Simulation summary

* Zn3MoN4 [Pmn21], temperature: 300, mass of: Mo, mass: 183.8: Boltzmann equation in r2SCAN, with Mo's mass set to 183.8 wave-like tunneling fraction of the lattice thermal conductivity at 300 K from the Boltzmann transport equation in r2SCAN with the mass of one element altered 0.54 %, r2SCAN BTE 4ph share of heat-carrying phonon scattering at T = 300 K with mass substitution on one element 8.3 %, phonon mean free path at 50% cumulative lattice thermal conductivity at 300 K (BTE, r2SCAN, one element's mass changed) 203.5 nm, a-axis lattice thermal conductivity κ$_{lat}$ at 300 K with mass substitution on one element (r2SCAN, phonon BTE) 35.16 W/mK, b-axis lattice thermal conductivity at 300 K (BTE, r2SCAN) with the atomic mass of one element changed 32.01 W/mK, κ$_L$ along c at 300 K (r2SCAN BTE, mass of one atomic species changed) 39.09 W/mK
* K3TaO4 [Fmm2]: Boltzmann equation in r2SCAN fraction of the phonon thermal conductivity carried by interband tunneling at 300 K (r2SCAN BTE) 20.79 %, κ$_{ph}$ anisotropy ratio (max/min, 300 K, r2SCAN-BTE) 1.77, lowest principal lattice thermal conductivity at 300 K from the phonon Boltzmann equation with r2SCAN force constants 0.89 W/mK, mean relative phonon linewidth at 300 K (BTE, r2SCAN) 7.09 %, average lattice thermal conductivity at 300 K (r2SCAN) 1.18 W/mK
* ZrTaC2 [I41/amd]: r2SCAN E$_p$,mid/E$_p$,max of the three principal plasma energies 1, solar absorptivity of a planar surface 45 %, visible light transmission (VLT) at 200 nm film thickness 0.00 %, quasi-static Q$_{LSPR}$ (−ε$_1$/ε$_2$) at 555 nm 0.00, R at 555 nm 25 %, reflectance contrast between polarisations at 555 nm 2 points
* L12 TiPd3 [Pm-3m], (221) surface: r2SCAN vacuum work function 4.5 eV
* eta-carbide-type Ti$_3$Zn$_3$O: r2SCAN, harmonic maximum phonon wavenumber at the r2SCAN level 497 cm⁻¹, minimum r2SCAN phonon frequency at cell-doubling zone-boundary points (negative if imaginary) 82 cm⁻¹, ratio of upper to lower edge energy of the lowest-energy phonon gap with the r2SCAN meta-GGA (taken as 1 if gapless) 1.48, r2SCAN harmonic volumetric specific heat at 298 K 2.784 MJ/(m³·K)
* AgGaTeSe [Cc], (20-1) surface: r2SCAN surface energy 0.3 J/m²
* Sc$_3$Ru$_3$BP$_2$ [P$\bar{6}$2m, no. 189]: PBEsol ρ$_{el}$-ph (T = 300 K, lowest-resistivity direction) 14.63 μΩ cm, ratio of the largest to the smallest principal resistivity 9.06, resistivity due to phonon scattering at 77 K, calculated with Ziman's formula 3.66 μΩ cm, temperature coefficient of resistivity (TCR) due to electron-phonon scattering at 300 K 0.404 % per K, Drude scattering time τ at 300 K 18.0 fs, ħω_p (PBEsol) 2.75 eV
* La$_3$As$_2$O [Pnma, no. 62], (101) surface plane: r2SCAN+rVV10 vacuum work function 3.0 eV
* Ta$_2$Se [P6$_3$/mmc, no. 194]: r2SCAN+rVV10 hyperbolic bandwidth 0.00 eV, chroma 3, lightness index L* 73, colour coordinate a* 1, b* (yellowness/blueness) -3, lowest plasma energy ħω_p over all polarisations 4.11 eV
* HoGaO$_3$ [Pnma, no. 62]: r2SCAN BTE-calculated LTC along the a axis at 300 K using r2SCAN 6.68 W/mK, r2SCAN lattice thermal conductivity κ$_L$ in the b direction at 300 K from the phonon Boltzmann equation 7.04 W/mK, r2SCAN BTE lattice thermal conductivity along c at 300 K 7.22 W/mK, Λ$_{50}$ at 300 K (phonon BTE, r2SCAN) 52.9 nm, isotropic average of the lattice thermal conductivity tensor at 300 K without isotopic disorder (phonon Boltzmann equation, r2SCAN meta-GGA) 7.01 W/mK, 4-phonon to total scattering rate ratio for heat-carrying modes (phonon BTE, r2SCAN, 300 K) 7.1 %
* silicon diselenide [P2$_1$/c, no. 14]: a photodiode's simulation (drift-diffusion, with HSE06's gap and AMSET on r2SCAN's bands) photodiode f$_{3dB}$ 7.00 GHz, bandwidth-efficiency product (BEP) 7.00 GHz, saturation photocurrent per unit area 405.4 A/cm², quantum efficiency η at λ = 213 nm 100 %
* Mg$_4$PdGa$_2$ [Cmmm, no. 65]: r2SCAN formation energy per atom -0.3 eV per atom
* barium orthovanadate [R$\bar{3}$m, no. 166]: r2SCAN+rVV10 formation energy per atom -3.2 eV per atom
* Th$_3$C$_2$O [Immm, no. 71]: PBEsol with the coupling to phonons electronic specific heat coefficient γ 9.11 mJ/(mol K²)
* holmium tantalate [C2/c, no. 15]: HSE06 (remark: 4f levels left out) calculated minimum direct energy gap 5.91 eV
* Zn4Te3Se [P-43m], (110) surface: r2SCAN surface energy 0.3 J/m²